In3Al2P5 (R3m) by DFT-LDA (remark: doubtful) => average electron effective mass 0.10 m_0
In3Ga2P2As3 (Cm) by HSE06 hybrid DFT => calculated lowest direct bandgap 1.101 eV
MgCu2TiO4 (I-4) by MACE-MPA-0 (machine-learned potential) => bulk modulus 108 GPa
C40 CrSi2 (P6222), -0.5% uniaxial strain along [0001] by SevenNet-l3i5 (machine-learned potential) => E(ε) − E(0) 0.211 meV per atom, uniaxial stress σ (positive in tension) -1.153 GPa